Within HSE06 on r2SCAN geometries, 3C-SiC (F-43m) with Te on 1.56% of the C sites (7.6×10²⁰ cm⁻³) (periodic array of neutral dopants, at the undoped r2SCAN lattice, no spin-orbit coupling) (remark: this method missed its lab check) is found to have an optical mass m_opt of the unperturbed host bands filled to the same electron concentration of 0.362 m0 and an unscreened ħω_p (undoped host, rigid bands, same electron concentration) of 2.40 eV.

Within r2SCAN + Boltzmann transport with a constant mean free path, L12 scandium trialuminide (geometry optimized at the r²SCAN level) (remark: this method missed its lab check; the bands' parts of the mean Hall coefficient nearly cancel, so unequal scattering could change even its sign) is found to have a weak-field ordinary Hall coefficient at 295 K of -0.250 ×10⁻¹⁰ m³/C.

substitutional S on Mo sites at the MoSi₂(110)/TaN(0001) interface (tetragonal MoSi₂, Ta-terminated WC-type TaN) (area per solute 0.71 nm², supercell with 4:9 surface cells, rotation angle 0.1°, in-plane strains in TaN of 2.8% and 2.5%) was studied in RPBE (remark: the same calculation in r2SCAN missed its lab check; an idealized interface, with no sites tried inside the TaN; the conductor would break within itself first), where its Δ(2γ_int) per solute atom in the Rice-Wang model, solute on the TaN fracture surface (negative = embrittling) equals -4.59 eV.

The adsorbed product of the step OH* + EtSH → SEt* + H2O on hydroxylated monoclinic HfO2(-111), with 2.3 terminal OH and 2.3 bridging OH per nm² (coverage 0.76 per nm²) was studied in r2SCAN on r2SCAN+rVV10 geometries (remark: the product may have lower forms), where its E_vac(with adsorbate) − E_vac(without adsorbate) equals -0.15 eV.